Computed values

Within DFT-HSE06, LiYbSe2 in P63/mmc is found to have a computed min. direct gap of 1.36 eV.
Within DFT-r2SCAN, Ba2SrZn2 in P4/mbm is found to have a per-atom electron population of the occupied Ba(5p) states of 6.0, an E_F-referenced center of mass of the occupied Ba 5p partial DOS of -14.22 eV, a per-atom electron population of the occupied Zn(3d) states of 10 and an E_F-referenced center of mass of the occupied Zn 3d partial DOS of -7.22 eV.
The 193Ir Mössbauer spectrum of Ir2HfGa in P4/mmm was studied in DFT-r2SCAN, where its Ir isomer shift relative to Ir metal equals 0.21 mm/s.
ZrGaSb in Fdd2 was studied in DFT-r2SCAN, where its Im ε_inter at ħω = 3 eV equals 19 and its Im ε_inter at ħω = 5 eV equals 13.
V9Mn2 in C2/m was studied in DFT-r2SCAN, where its V–Mn nearest-neighbor distance equals 2.46 Å and its minimum V–V interatomic distance equals 2.49 Å.
The 99Ru Mössbauer spectrum of La2RuIn in Cmcm was studied in DFT-r2SCAN, where its Ru isomer shift relative to Ru metal equals 0.23 mm/s, its Ru Mössbauer quadrupole coupling constant e²qQ equals -1.18 mm/s, its zz component of the Ru electric-field-gradient tensor in its principal axis system equals -15.2 ×10²¹ V/m² and its EFG asymmetry parameter η at the Ru site equals 0.14.
Within r²SCAN shifted to the HSE06 gap, Cs3Sb2(NO3)3F6 in C2/c is found to have a direct-transition absorption onset at α = 1 × 10⁴ cm⁻¹ of 4.70 eV, a computed blueshift of the absorption onset from the bandgap of 0.02 eV, a direct-transition absorption onset at α = 10 × 10⁴ cm⁻¹ of 4.74 eV, a direct absorption coefficient at 589 nm of 0.00 per μm and a theoretical maximum power conversion efficiency of a 0.5 μm thick solar cell from direct absorption of 0.0 %.
Within DFT-r2SCAN, Cu3Zn7 in C2/m is found to have a real part ε_1 of the complex permittivity for 633 nm light of -19 and an absorptive part ε_2 of the complex permittivity for 633 nm light of 23.
Yb2OsB6 in Pbam was studied in DFT-r2SCAN, where its computed energy gap equals 0.00 eV.
Within DFT-r2SCAN, AgCoIO6 in C2 is found to have a formation energy from the elements of -0.55 eV per atom.
Fe2WO6 in Pnnm was studied in r²SCAN+U, where its ∂E_g/∂p equals -9.1 meV/GPa, its computed volumetric deformation potential of the energy gap equals 1.14 eV, its computed rate of change of the minimum vertical gap with the natural logarithm of volume equals 1.14 eV, its slope of ln(magnetic moment) vs. ln(volume) equals 0.11 and its K equals 125 GPa.
Within DFT-r2SCAN, La2Ni3RhSi4 in P-4m2 is found to have a plasma frequency ω_p of 3.32 eV, a √⟨v_F²⟩ of 3.76 ×10⁵ m/s, a ρ_0 × λ of 18.0 ×10⁻¹⁶ Ω m², an ω_p,min of 2.17 eV, a maximum plasma energy ħω_p of 3.76 eV and a resistivity × MFP along the best axis of 14.2 ×10⁻¹⁶ Ω m².